Computed values

According to transition-state theory on ωB97M-V//r2SCAN+rVV10, H2O adsorbed on a full inhibitor layer of butyl(dimethylamino)dimethylsilane (bound by SiMe2(nBu)(NMe2) + H* → SiC6H15* + C2H7N; 2.5 per nm²) on amorphous HfO₂ surface bearing 6.7 OH groups per nm² (slab cell with a surface area of 1.19 nm²) (remark: r2SCAN+rVV10 missed its lab check on layers' densities and losses; one patch of a glass that a learned potential made) has an Arrhenius activation energy Ea,des for desorption of the intact molecule, T = 250 °C of 0.98 eV, a log10[k_des,mol (s⁻¹)] at 150 °C of 5.2, a log10[k_des,mol (s⁻¹)] at 250 °C of 7.4, a log10[k_des,mol (s⁻¹)] at 350 °C of 8.9 and a log10[k_des,mol (s⁻¹)] at 450 °C of 10.0.